{"formula": "aminated monoclinic HfO2(001) (bridging NH2: 3.8 nm⁻², bridging OH: 3.8 nm⁻²)", "case": "F atom (bonded to Hf of the surface; accepting an H bond from N; one of 2 alike) of reacted XeF2 (split into Xe (with no bond to the surface) and 2 × F (on Hf)), 0.95 nm⁻² coverage", "xc": "r2SCAN on r2SCAN+rVV10 geometries", "remark": "the surface is metastable, as it has a lower form; other products may be lower", "Bader charge of F (ground state) [e]": -0.76, "Bader charge of F (with the core hole, counting its charge) [e]": -0.01, "adsorbate's gain of Bader electrons with the core hole (which overstates the charge transfer)": 0.22, "range of the initial-state F 1s shifts over the like atoms (highest less lowest) [eV]": 0.17}